{"formula": "MgZnSe2", "sg": "R3m", "xc": "PBE", "density [g/cm³]": 4.072, "mean distance to the nearest neighbour [Å]": 2.512, "lattice constant a [Å]": 4.145, "lattice constant c [Å]": 20.36, "shortest distance from Zn to another atom [Å]": 2.483}